Simulation summary

## reaction Al(CH3CH(CH2)CH3)2I* → Al(CH3CH(CH2)CH3)I* + CH3CH(CH2)CH3* on Al/Cu-terminated η2-CuAl(001) (axes b < c < a)
r2SCAN+rVV10//rev-vdW-DF2 results
remark: the same calculation in rev-vdW-DF2 missed its lab check; no saddle was found on the path
energy of the proposed path's top above the adsorbed reactant: 0.06 eV
energy of the proposed path's top relative to the gas-phase reactant: -2.09 eV

## formation of Ir(CO)<sub>3</sub>* and CH<sub>2</sub>CHCH<sub>2</sub>* from Ir(CH<sub>2</sub>CHCH<sub>2</sub>)(CO)<sub>3</sub>* on iridium (111) precovered with NH at an areal density of 5.6 × 10¹⁴ cm⁻², 1.61 nm² cell
r2SCAN+rVV10//rev-vdW-DF2 results
remark: the same calculation in rev-vdW-DF2 missed its lab check on clean surfaces' barriers; a bond is so stretched that an adsorbate may be little more than its pieces; a ligand is bound by another atom than usual; the layer rearranges into a higher form than its reference, and a lower one may exist; an adsorbed state may be short-lived; the layer has a lower arrangement that the search missed; the barrier may be far too high, as the path may not begin at the reactant's lowest pose; the search may have missed a lower arrangement of the layer; the barrier may be far too high, as the top wasn't joined to the reactant; no saddle, as the path falls straight to the products
energy of the proposed path's top above the adsorbed reactant: 1.00 eV

## fragmentation of surface-bound MoO<sub>2</sub>(HBr)(NH<sub>2</sub>)Br into surface-bound MoO<sub>2</sub>(NH<sub>2</sub>)Br and HBr on the (001) face of beta-Mo<sub>2</sub>N terminated by molybdenum and nitrogen
rev-vdW-DF2 results
remark: this method missed its lab check; the program warned about an electronic state; no saddle was found on the path
energy of the proposed path's top above the adsorbed reactant: 0.28 eV